crystal; symmetry; functional; D(EF) [per eV per atom]
PmTbIn2Te4; P2/m; r2SCAN+rVV10; 0.026
HfNiRh2; P4/mmm; r2SCAN; 0.76
Ca2Pt3Ga4Ge; P-4m2; r2SCAN; 0.43
AlSi2Te6; C2/c; r2SCAN+rVV10; 0.29
CaTa4S8; P63/mmc; r2SCAN; 0.28
LaPdP; P63/mmc; r2SCAN; 0.16
NbRuPd; C2/m; r2SCAN; 0.52
Pt2HfIn; P63/mmc; r2SCAN; 0.46
GdY2Rh2PdTl3; Amm2; r2SCAN; 0.59
Mg7Au2Sn; I4/mmm; r2SCAN; 0.31
Nb3Mo2Ir; Cmmm; r2SCAN; 0.43
Sr3Zn2Si4; C2/m; r2SCAN; 0.22
NiCoTe4; P2/m; r2SCAN+rVV10; 0.35
Nd2Ni2Al; Immm; r2SCAN; 0.68
HfPd9Cu2; P4/mmm; r2SCAN; 0.79
CoNiAs; Pnma; r2SCAN; 0.30